Computed values

compound & symmetry & system & functional & result \\
\hline
Ra2AsI & R-3m & (11-20) surface, 9.8 Å film & DFT (PBEsol) & surface energy per unit area 0.49 J m-2 \\
CuAu$_2$Y$_3$Mg$_3$ & P31m, #157 & V$_\text{Au}^{0}$, 27 atoms per supercell & DFT (PBEsol) & D(E) averaged from about 0.4 eV below to about 0.4 eV above E$_F$ 0.772 states/eV per atom \\
TiMo3Se2Te6 & P3m1 & - & vdW-DF-C09 & D(E) averaged from about 0.4 eV below to about 0.4 eV above E$_F$ 0.278 states/eV per atom \\
WTaS$_3$Se & Pm, #6 & - & HSE06+D3(BJ) & theoretical energy band gap 0.00 eV \\